{"formula": "VCrFeSi", "sg": "F-43m", "xc": "r2SCAN", "atomic volume [Å^3/atom]": 11.3}
{"formula": "BaGa2Al", "sg": "Pnma", "xc": "r2SCAN", "density of states at the Fermi level [per eV per atom]": 0.38}
{"formula": "KTa5O13", "sg": "Pbcm", "xc": "r2SCAN", "calculated energy gap [eV]": 3.74}
{"formula": "NaAgCu2Se2", "sg": "P-3m1", "xc": "r2SCAN", "absorption cross section per unit volume of a small sphere in water from 400 to 700 nm [μm²/μm³]": 5.3, "absorption cross section per unit volume of a small sphere in water from 700 to 1350 nm [μm²/μm³]": 2.1}
{"formula": "V16SiC4", "sg": "C2/m", "xc": "r2SCAN", "ε″ (interband, 0.5 eV)": 89, "ε″ (interband, 0.75 eV)": 63, "ε″ (interband, 1 eV)": 49, "ε″ (interband, 1.25 eV)": 41, "ε″ (interband, 1.5 eV)": 35, "ε″ (interband, 2 eV)": 27}
{"formula": "Zn2OF2", "sg": "Ibam", "xc": "r2SCAN", "slope of Eg versus pressure [meV/GPa]": -7.6, "calculated ∂Eg/∂(ln V) [eV]": 0.62, "calculated slope of the minimum direct gap vs. ln(V/V0) [eV]": 0.62, "B [GPa]": 82.1}
{"formula": "Er2Mo2C3", "sg": "C2/m", "xc": "r2SCAN", "density of states at the Fermi level [per eV per atom]": 0.35}
{"formula": "C12H22N4", "sg": "P-1", "xc": "r2SCAN+rVV10", "distance between the nearest hydrogen and nitrogen atoms [Å]": 1.01, "distance between the nearest carbon and hydrogen atoms [Å]": 1.09, "distance between the nearest carbon and nitrogen atoms [Å]": 1.31}
{"formula": "Ta6V3Ni3C2", "sg": "Imm2", "xc": "r2SCAN", "C 2p PDOS per atom integrated over occupied states": 3.3, "mean energy of the filled carbon 2p states measured from the Fermi level [eV]": -4.66}
{"formula": "Ba2SiO2S2", "sg": "P21/m", "xc": "r2SCAN", "electron band mass [m_0]": 0.71}
{"formula": "Ni2PdSe2", "sg": "I4/mmm", "xc": "r2SCAN", "density of states at the Fermi level [per eV per atom]": 0.57}
{"formula": "Tl2PbPuF8", "sg": "Pmmm", "xc": "HSE06", "calculated energy gap [eV]": 2.73}